First-principles data

With DFT (r2SCAN), we obtain for orthorhombic Cr2B(131) a specific surface energy of 3.22 J m⁻².

Calculations on NbW4(01-18) (R-3m, no. 166) with DFT (r2SCAN) yield a specific surface energy of 3.52 J m⁻².

Calculations on ordered CuGa0.875Al0.125O2(20-1) (C2/m, no. 12) with DFT (r2SCAN) yield a specific surface energy of 0.88 J m⁻².

Calculations on BaZnGeSe4(010) (Ama2, no. 40) with r2SCAN+rVV10 yield a specific surface energy of 0.52 J m⁻².

Calculations on BaZn2O3(110) (Immm, no. 71) with DFT (r2SCAN) yield a specific surface energy of 0.89 J m⁻².

Calculations on CeRuRh(121) (Imma, no. 74) with DFT (r2SCAN) yield a specific surface energy of 1.54 J m⁻².

With DFT (r2SCAN), we obtain for Mg3SbN(100) (Pm-3m, no. 221) (remark: may be polar) a specific surface energy of 1.17 J m⁻².

Calculations on 1T-MoS2(01-12) with rev-vdW-DF2 (remark: perhaps lowered by a distortion) yield a specific surface energy of 0.32 J m⁻².